Simulation summary

## a free-standing (001) film of 6 cation layers cut from monoclinic (P21/c) ZrO2, 2×1 cell, bare, doped with 1 Mg for Zr and 1 O vacancy per 54 Å² cell, dopants in the middle layers
LDA on r²SCAN+rVV10 geometries results
remark: not checked against measurements; the doped film is only metastable
Mg substitution energy, rocksalt MgO consumed and monoclinic ZrO2 produced: 1.451 eV per Mg
unsigned change in vacuum-level step relative to the undoped film: 0.23 eV